Calculated properties

r²SCAN run on tungsten carbide (WC) (space group P63/mmc, No. 194) finished: formation energy from the elements = 0.06 eV atom⁻¹ [expt.: WC (P-6m2): formation enthalpy -40.2 kJ/mol (298 K)]
r²SCAN run on Ni4PdPt (space group P4/mmm, No. 123) finished: formation energy from the elements = -0.04 eV atom⁻¹
r²SCAN+U+rVV10 run on Cl8FeNb (space group Cmcm, No. 63) finished: formation energy from the elements = -1.27 eV atom⁻¹
PBE run on Cr13V3 (space group Pm-3m, No. 221) finished: formation energy from the elements = -0.04 eV atom⁻¹